{"compound": "an extra C atom in amorphous Ru80P20", "system": "mean over cells", "method": "r2SCAN", "remark": "not checked against measurements; a learned potential made the glass", "zero-point vibrational correction to Ea for diffusion [eV]": -0.01}
{"compound": "additional F atom in a-Ta50N32O18", "system": "mean over cells", "method": "r2SCAN", "remark": "not checked against measurements; a site's energy may be too low, if the glass itself settled; a cell of the glass isn't fully settled; the settled glass's own saddles weren't calculated, which makes the barrier unsure; a most stable site has a host atom moved to another place, and a lower one may have been missed; a learned potential made the glass", "zero-point vibrational correction to Ea for diffusion [eV]": -0.01}